When an atomically thin sheet of SnPtS₂TeSe is calculated with rev-vdW-DF2 (remark: doubtful: it includes the strain energy of another functional's geometry), the formation enthalpy is -0.2 eV/atom.